| Formula | Symmetry | measured | Theory | Shear modulus [GPa] | Young's modulus [GPa] | Poisson ratio | Density [g/cm³] | Hydrostatic bulk modulus [GPa] | Universal anisotropy index |
|---|---|---|---|---|---|---|---|---|---|
| Sn3Ru2NiSc3 | P-62m | - | r²SCAN | 51.2 | 136 | 0.32 | 7.65 | 127 | 0.37 |
| C6H4N3NaO3S | P21/c | - | r²SCAN+rVV10 | 6.6 | 17.0 | 0.29 | 1.75 | 12.1 | 2.8 |
| ZnCdMg30O32 | P4/mmm | - | r²SCAN | 127 | 303 | 0.20 | 3.90 | 167 | 0.17 |
| Sn2HfSc3C2 | P3m1 | - | r²SCAN | 77.0 | 188 | 0.22 | 6.64 | 111 | 0.05 |
| Co2NiTe6 | P-31m | - | r²SCAN+rVV10 | 22.8 | 59.7 | 0.31 | 7.71 | 44.3 | 2.1 |
| Ti3Mn2Ag | P4/mmm | - | r²SCAN | 58.4 | 155 | 0.33 | 6.92 | 148 | 0.71 |
| Y2Ir3Si | R-3m | - | r²SCAN | 75.8 | 201 | 0.32 | 12.5 | 188 | 1.1 |
| SrMgZn | P4/nmm | - | r²SCAN | 15.8 | 40.4 | 0.28 | 3.50 | 30.1 | 1.2 |
| Sr4OI6 | P63mc | density = 4.79 g/cm³ (hexagonal, directly measured density) | r²SCAN+rVV10 | 13.2 | 34.5 | 0.30 | 4.90 | 29.0 | 0.03 |
| Au2AgMg | I4/mmm | - | r²SCAN | 29.2 | 80.6 | 0.38 | 12.6 | 111 | 1.8 |
| V2RuBaO8 | C2/m | - | r²SCAN | 29.9 | 76.0 | 0.27 | 4.23 | 45.8 | 1.2 |
| CuPd5 | C2/m | - | r²SCAN | 55.6 | 151 | 0.36 | 11.4 | 180 | 1.1 |
| Ba4RhAuZn2 | P-6m2 | - | r²SCAN+rVV10 | 5.5 | 15.1 | 0.37 | 5.42 | 18.3 | 3.3 |
| La2PtGa | P21/m | - | r²SCAN | 16.0 | 44.3 | 0.39 | 8.40 | 62.6 | 1.2 |
| AgRu4Y5 | P4/mmm | - | r²SCAN | 44.0 | 115 | 0.31 | 7.79 | 102 | 0.32 |
| Ir2HfScLa | I-4m2 | - | r²SCAN | 9.6 | 28.1 | 0.46 | 11.2 | 123 | 16 |
| Mn3GeC | Pm-3m | - | r²SCAN | 61.6 | 153 | 0.24 | 6.48 | 99.2 | 0.33 |
| Pt2RhNi3 | P4/mmm | - | r²SCAN | 103 | 270 | 0.31 | 14.3 | 234 | 0.52 |
| Rh9CrSc2 | P4/mmm | - | r²SCAN | 108 | 277 | 0.28 | 10.3 | 214 | 0.59 |
| InZr2ScN | P4/mmm | - | r²SCAN | 39.7 | 108 | 0.37 | 6.55 | 135 | 5.5 |
| Cr8Cu3GeS16 | R3m | - | r²SCAN | 39.7 | 104 | 0.32 | 4.07 | 94.8 | 0.13 |
| Zr4WC5 | R-3m | - | r²SCAN | 185 | 448 | 0.21 | 8.14 | 258 | 0.04 |
| Ag2GeTe3 | Imm2 | - | r²SCAN+rVV10 | 12.5 | 34.4 | 0.38 | 6.03 | 46.7 | 1.2 |
| W2YbLiO8 | P2/c | density = 7.89 g/cm³ (single crystal, X-ray density) | r²SCAN | 44.6 | 116 | 0.31 | 7.83 | 96.2 | 1.1 |
| ZnMoO4 | P21/c | ZnMoO4 (P-1): density = 4.34 g/cm³ | r²SCAN | 23.6 | 61.8 | 0.31 | 4.47 | 52.2 | 0.63 |
| Pd2SrSbAs | I4/mmm | - | r²SCAN | 31.0 | 83.2 | 0.34 | 7.54 | 86.5 | 0.14 |
| In2AuAgO4 | P-6m2 | - | r²SCAN | 33.3 | 92.2 | 0.38 | 8.42 | 127 | 4.5 |
| SnMnMgO4 | Imma | - | r²SCAN+U | 62.6 | 164 | 0.31 | 5.11 | 142 | 0.55 |
| C14H20CoSi2 | P21 | - | r²SCAN+rVV10 | 5.9 | 15.0 | 0.26 | 1.45 | 10.5 | 0.70 |
| HfFeCo4 | F-43m | - | r²SCAN | 77.1 | 204 | 0.32 | 10.3 | 190 | 1.0 |
| monazite-type bismuth(III) arsenate | - | density = 7.14 g/cm³ (monoclinic, 298 K) | r²SCAN | 41.8 | 108 | 0.29 | 7.14 | 83.0 | 0.70 |
| CuBa4 | Cmce | - | r²SCAN+rVV10 | 6.5 | 16.2 | 0.25 | 3.79 | 10.8 | 0.13 |